Calculated properties

With r²SCAN, we obtain for La5Al2Bi (space group I4/mcm) a shear modulus of 18.6 GPa, a Young's modulus of 48.7 GPa, a Poisson ratio of 0.31, a density of 6.15 g/cm³, a hydrostatic bulk modulus of 42.4 GPa and a universal anisotropy index of 1.3. Calculations on Cs2RbMnH6 (space group I4/mmm) with r²SCAN yield a field gradient Vzz (Cs) of 1.69 ×10²¹ V/m², a field gradient's asymmetry (Cs) of 0.00, a quadrupole coupling size (Cs) of 0.140 MHz, a highest NQR line (Cs) of 0.030 MHz, a field gradient Vzz (Rb) of -2.40 ×10²¹ V/m² and a field gradient's asymmetry (Rb) of 0.00. Calculations on Y5Ni2Cu (space group I4/mcm) with r²SCAN yield a nearest neighbours (Ni–Ni) of 2.64 Å, a nearest neighbours (Y–Ni) of 2.85 Å and a nearest neighbours (Y–Cu) of 3.17 Å. With r²SCAN, we obtain for Mg6RhPd (space group I4/mmm) a width of hyperbolic range of 0.00 eV and a mean interband ε2 from 800 to 2500 nm of 39. Calculations on ZrNi6Zn6 (space group Immm) with r²SCAN yield a mean Bader charge (Zr) of 1.67 e, a mean Bader charge (Ni) of -0.37 e and a mean Bader charge (Zn) of 0.09 e. Calculations on Ba2Mo3O10 (space group C2/m) with r2SCAN+U shifted to the HSE06 gap yield a refractive index at 589 nm (at 22° from a) of 2.23, a refractive index at 589 nm (at 24° from b) of 2.54 and a refractive index at 589 nm (at 35° from c) of 2.61. Calculations on TiTe (space group P4/nmm) with r2SCAN+rVV10 (remark: metallic, and in good metals electrons carry most of the heat) yield a bulk over shear modulus of 1.37, a longitudinal sound speed of 3.90 km/s, a transverse sound speed of 2.37 km/s, a mean sound speed of 2.62 km/s, a Debye temperature of 276 K and a minimum lattice thermal conductivity of 0.60 W/(m K). Calculations on Li2Mn3SbO8 (space group P-1) with r2SCAN+U yield an energy above hull of 24 meV/atom, a density of 4.61 g/cm³ and a formation energy with spin-orbit coupling of -2.021 eV/atom. Calculations on Hg2OCl (space group C2/c) with r²SCAN yield a bulk over shear modulus of 3.00, a longitudinal sound speed of 2.96 km/s, a transverse sound speed of 1.42 km/s, a mean sound speed of 1.60 km/s, a Debye temperature of 173 K and a minimum lattice thermal conductivity of 0.43 W/(m K). With r²SCAN, we obtain for Ca3Hf2TaN6 (space group C2/m) a unscreened plasma energy of free electrons of 3.63 eV, a least unscreened plasma energy over polarisations of 3.25 eV, a lowest plasmon of 1.44 eV, a width of clear window above plasmon of 1.06 eV, a sunlight absorbed by an opaque piece of 64 % and a daylight through a 10 nm film of 87 %. Calculations on Sr3Ir2C (space group C2/c) with r²SCAN yield an energy of formation of -0.27 eV per atom. Calculations on Mg3Au4Ga2 (space group C2/m) with r²SCAN yield a plasma frequency of 6.77 eV, a rms Fermi velocity of 11.1 ×10⁵ m/s, a resistivity times mean free path of 12.3 ×10⁻¹⁶ Ω m², a lowest plasma frequency of 6.09 eV, a highest plasma frequency of 7.15 eV and a resistivity times mean free path along best axis of 10.7 ×10⁻¹⁶ Ω m². Calculations on NaLiTe (space group Pnma) with r2SCAN+rVV10 yield a shear modulus of 17.4 GPa, a Young's modulus of 43.0 GPa, a Poisson ratio of 0.23, a density of 3.62 g/cm³, a hydrostatic bulk modulus of 26.6 GPa and a universal anisotropy index of 0.16. Calculations on Tb5Ga3 (space group I4/mcm) with r²SCAN (remark: 4f moments left out) yield a log moment slope with log volume of 2.87 and a hydrostatic bulk modulus of 59.1 GPa. With r²SCAN, we obtain for Sr3AgAl4 (space group Pmmn) a reflectance (450 nm) of 49 %, a reflectance (550 nm) of 53 %, a reflectance (633 nm) of 56 % and a reflectance (650 nm) of 55 %. Calculations on TaMn4Rh (space group F-43m) with r²SCAN yield a sizes of spin moments (with spin-orbit coupling, Mn) of 2.95 μB and a sizes of spin moments (with spin-orbit coupling, Rh) of 0.30 μB.